{"compound": "orthorhombic vanadyl arsenate (VO(AsO4))", "space_group": "Pna21", "method": "r2SCAN meta-GGA", "electron effective mass [electron masses]": 5.20}
{"compound": "rhombohedral Rb3(CO3)F", "space_group": "R-3c", "method": "r2SCAN meta-GGA", "electron effective mass [electron masses]": 0.53}
{"compound": "rock-salt SrO", "space_group": "Fm-3m", "experiment": "electron mass 0.77 m_e (polaron, Hall mobility)", "method": "r2SCAN meta-GGA", "electron effective mass [electron masses]": 0.52}
{"compound": "K2LiGeBr5", "space_group": "Cmc21", "method": "r²SCAN+rVV10", "electron effective mass [electron masses]": 0.68}
{"compound": "monoclinic InGa2CrSe6", "space_group": "C2/c", "method": "r2SCAN meta-GGA", "electron effective mass [electron masses]": 1.40}
{"compound": "monoclinic C9H20N2O4", "space_group": "P21", "method": "r²SCAN+rVV10", "electron effective mass [electron masses]": 3.70}
{"compound": "monoclinic C10H10N4O4S2", "space_group": "P21/c", "method": "r²SCAN+rVV10", "electron effective mass [electron masses]": 2.70}
{"compound": "orthorhombic strontium metasilicate (SrSiO3)", "space_group": "P212121", "method": "r2SCAN meta-GGA", "electron effective mass [electron masses]": 0.45}